We ran LAK on YRh₃Si₂ [Imma] (r2SCAN structure, axes c < a < b) and found that its ballistic conductance per unit area across the (001) plane is 0.138 ×10¹⁵ S/m², its ballistic conductance per unit area across the (100) plane is 0.281 ×10¹⁵ S/m², its ballistic conductance per unit area across the (010) plane is 0.139 ×10¹⁵ S/m², its ballistic conductance per unit area across the (110) plane is 0.244 ×10¹⁵ S/m², its ballistic conductance per unit area across the (101) plane is 0.209 ×10¹⁵ S/m² and its ballistic conductance per unit area across the (011) plane is 0.142 ×10¹⁵ S/m². We ran rev-vdW-DF2 on an ordered monolayer of the amine C8H19N (R-NH2 → RNH2*, R = octyl) on bare Cu(100) (3.94 molecules per nm², 1 per cell) and found that its number of gauche defects in the chains is 0 per cell, its average number of bonds to the surface is 1 per molecule and its N(molecule)–Cu(surface) bond length is 2.13 angstrom. We ran PW6B95-D3(BJ)//ωB97X-D3(BJ) on the gas-phase reaction Mo(cyclo[CH2CHCHCHCHCHCH])(CO)2 + C6H5OH → MoH(cyclo[CH2CHCHCHCHCHCH])(OC6H5)(CO)2 (second reactant: a molecular model of a phenolic hydroxyl; surface modeled: an oxidised carbon mask, or a resist) (remark: not checked against measurements) and found that its activation enthalpy at 298 K relative to the separated reactants on the singlet surface is 5.0 kJ/mol. When zinc substituting for silicon in Si₂N₂O [Cmc2₁] (net spin 2 μB at charge 0 and 1 μB at charge -1, in a metastable form at charge -1) is calculated with r2SCAN (remark: from an extrapolated curve; such barriers missed their lab check, and real ones can be far lower), the classical h⁺ capture barrier (CCD curve crossing, q_initial = -1) is 0.02 eV and the Marcus hole-capture barrier, q = -1 is 0.01 eV. We ran ωB97M-V//ωB97X-D3(BJ) on the gas-phase dissociation GaMe2(O2CH)⁺ → GaMe(O2CH) + CH3⁺ (remark: not checked against measurements) and found that its D(0 K) is 3.84 eV. We ran PBE0-D3(BJ) on gaseous ZrCp2Cl2 and found that its dipole moment is 4.56 D, its HOMO level is -6.99 eV, its calculated HOMO-LUMO energy gap is 5.20 eV, its zero-point vibrational energy is 452.9 kJ/mol, its standard molar entropy at 298 K is 470 J/(mol K) and its calculated harmonic wavenumber of the strongest IR absorption band is 831 cm-1. We ran LDA on polar orthorhombic (Pca21) HfO2 with Si on 6.25% of the cation sites ((111) film at 0% biaxial strain, one quasi-random Hf30Si2O64 cell, single domain, axis 1 the long one and 3 along the polarization as counted from fluorite) (remark: not checked against measurements) and found that its stiffness coefficient C44 is 88 GPa, its stiffness coefficient C55 is 66 GPa and its stiffness coefficient C66 is 111 GPa. When one Xe atom in organosilicate glass (SiCOH) with CH2 as a quarter of its bridges (modelled as Si32C16O48H32) (at one cell's lowest site, centred 2.97 Å from the nearest atom of the undisturbed glass, closest contact Xe to H 3.07 Å, at rest) is calculated with r²SCAN+rVV10 (remark: the glass is a bond-switching model), the Bader atomic charge Q(Xe) is 0.02 e, the largest atomic displacement u_max (glass atoms only) is 0.15 angstrom and the strain energy stored in the glass is 0.01 eV.